crystal; space group; case; theory; DOS within ~0.4 eV of EF [states/eV per atom]
Pd9 Ti1 Y2; P4/mmm; neutral Pd-site vacancy (VPd) (site 4 of 4), 24-site supercell; BLYP; 0.347